Simulation summary

We ran LDA on Ag4CdHgBr8 [Amm2] (remark: doubtful: it includes the strain energy of another functional's geometry) and found that its formation energy is -0.6 eV per atom. When MoLiS$_{2}$ [P$\bar{1}$, no. 2] is calculated with r²SCAN, the lattice constant a is 6.262 Å, the lattice constant b is 6.645 Å and the lattice constant c is 6.775 Å.